Calculated properties

Compound, Space group, System, Theory, Remark, Result
PrFeSi, "P4/nmm, No. 129", -, DFT-PBEsol, -, density of states N(E) averaged over approximately E_F ± 0.2 eV 2.285 states/eV per atom; electron spin polarization in an energy window around E_F 63.77 %; maximum atom-resolved spin moment 1.903 Bohr magnetons
Ga₂BP₃, "I4̄m2, No. 119", on the lattice of Al2BP3, HSE06@PBE, -, calculated band-gap energy 1.47 eV
AsSbOS₂, "P4/nmm, No. 129", -, r²SCAN+D3(BJ), without LO-TO splitting, highest Γ-point phonon frequency 491 1/cm
CsRb5Au2Br4, C2/m, -, DFT-r2SCAN, -, density ρ 4.106 g/cm3; average distance from each atom to its closest neighbor 3.445 angstrom; unit cell dimension a 8.560 angstrom; b lattice parameter 14.91 angstrom; unit-cell parameter c 8.557 angstrom; interaxial angle β in the conventional cell 109.4 deg